Calculations on an atomically thin sheet of As₂Se₃ (arsenic(III) selenide) (P2₁/c, No. 14) (1-layer slab) with r²SCAN+rVV10 yield an E_vac − E_CBM of 3.80 eV.
Calculations on GaAl5Sb4As2 (Pm) with PET-MAD-S 1.6 (machine-learned potential) yield a G_VRH of 31.80 GPa, a modulus of elasticity (Hill average) of 80.06 GPa, a largest normal-mode wavenumber at the simulation cell's Brillouin-zone center of 355.6 1/cm, an enthalpy of mixing ΔH_mix from the Pmm2 end members GaAl₅As₆ and GaAl₅Sb₆ of 18.18 meV/atom, a Poisson's ratio (Hill) of 0.259 and an empirically estimated Vickers hardness of 4.801 GPa.
With r2SCAN meta-GGA, we obtain for a neutral Cd monovacancy (V_Cd) (site 1 of 4) in ordered CdS₀.₇₅Se₀.₂₅ (P3m1, No. 156) (periodic cell with 32 atoms) (remark: doubtful: the moment doesn't fit the electron count, so bands are partly filled on this k-mesh) a calculated widest band gap in the vicinity of the Fermi level of 1.348 eV and a calculated E_gap (HOMO-LUMO) of 0.000 eV.
Measurements on MgGeO3 (phase not stated) find a formation enthalpy of -1208.3 kJ/mol (298 K). Calculations on ilmenite-type magnesium metagermanate (R-3, No. 148) with r2SCAN meta-GGA yield an enthalpy of formation of -2.40 eV per atom.